Calculated properties

We ran r2SCAN+rVV10 on the (311) surface plane of TaW intermetallic in Fd3̄m, cubic (5.8-Å-thick slab) and found that its electron work function is 4.07 eV.
When the (100) layered perovskite Sr₂VO₄ surface (9.4-Å-thick slab) is calculated with HSE12s, the electron work function is 3.32 eV.